At the PBEsol level, H migration along the Σ5 (310)[001] symmetric tilt grain boundary in fcc Au (remark: the same calculation in r2SCAN missed its lab check) shows a migration barrier of the interstitial H (along [001]) of 0.11 eV and a migration barrier of the interstitial H (along [1-30]) of 0.20 eV.
At the LAK on r²SCAN geometries level, an O atom (bonded to 1 Ga and 2 Zn; 2.43 Å from the defect) at interstitial H (charge +1; as a hydroxyl; nearest metals In at 2.7 Å, In at 2.8 Å, Zn at 2.9 Å, Zn at 2.9 Å and Ga at 3.1 Å) in a-InGaZnO (In:Ga:Zn = 1:1:2) (remark: such values missed their lab check; a learned potential made the glass) shows a quadrupole coupling C_Q of ¹⁷O of -4.28 MHz.
According to CCSD(T)//ωB97X-D3(BJ), the gas-phase dissociative electron attachment e⁻ + NbEtF4 → NbEtF3 + F⁻ (remark: not checked against measurements) has a thermochemical threshold energy at 0 K of 2.07 eV.
According to binary-encounter-Bethe (BEB) theory on G0W0 levels//ωB97X-D3(BJ), gaseous Re(NH2) (name: amidorhenium) (remark: not checked against measurements) has a peak total electron-impact ionization cross section of 10.4 Å² and an electron energy at the peak of the ionization cross section of 62 eV.